NiSnSb in R-3m, (0001) surface, 14.1 Å film by HSE06 → DOS near EF (about ±0.2 eV) 0.456 states/eV per atom
CaBSi in P-6m2, (11-20) surface, 8.8 Å film by HSE06 (remark: doubtful) → DOS near EF (about ±0.2 eV) 0.294 states/eV per atom
ScZr2N3 in #164 by HSE06 → DOS near EF (about ±0.2 eV) 0.221 states/eV per atom
V4AuC2S in P-6m2, (11-20) surface, 7.5 Å film by r2SCAN+D3(BJ)-ATM → DOS near EF (about ±0.2 eV) 0.691 states/eV per atom